Formula	Space group	System	Method	Remark	Result
Hf-Co-Au compound Hf3Co2Au3	P-62m	-	r²SCAN	-	shear modulus G 73 GPa; Young modulus 191 GPa
Pb2P2O7	P-1	gap: HSE06, wavelength: 589, thickness: 500	r2SCAN with independent particles and HSE06's gap, where absorption reaches 1 per μm	by direct transitions alone, 0.33 eV above the indirect gap	photon energy at α = 1 × 10⁴ cm⁻¹ 5.24 eV
SrIn2P2 (strontium indium phosphide)	P6_3/mmc	-	r²SCAN	-	shear modulus G 38 GPa; Young modulus 93 GPa
Lu-Ir-In compound Lu2IrIn	Fm-3m	(100) surface	r²SCAN	-	surface formation energy 1.1 J m⁻²
Ir2NbAl	P4/mmm	(102) surface	r²SCAN	-	electron work function 4.9 eV
LaGe	Pnma	-	r²SCAN	-	E_surf for the lowest-energy termination of the most easily formed face 0.78 J m⁻²; Φ (lowest-energy face, lowest-energy termination) 2.65 eV
Hf-Zr-Ir compound HfZrIr	Fmmm	(311) surface	the study of a molecule's splitting in DFT (r2SCAN, on a path from the gas that only a learned potential relaxed)	on (311)	dissociative adsorption barrier of gas-phase H2O (r2SCAN) 0.00 eV
KGa(SO4)2	C2/m	(101) surface	r²SCAN	-	surface formation energy 0.4 J m⁻²